DFT results

* monoclinic ordered KTe0.75Se0.25 [Pm, No. 6]: DFT-LDA (remark: doubtful: it includes the strain energy of another functional's geometry) formation energy per atom -0.85 eV per atom
* monoclinic Ba2CN2Cl2 [C2/m, No. 12]: HSE06 hybrid DFT (remark: doubtful: it includes the strain energy of another functional's geometry) formation energy per atom -1.71 eV per atom
* monoclinic Mg4Ag2Au4InPb [P2/m, No. 10]: r2SCAN meta-GGA formation energy per atom -0.35 eV per atom
* tetragonal FrMnSb [P4/nmm, No. 129]: GGA-PBEsol formation energy per atom -0.12 eV per atom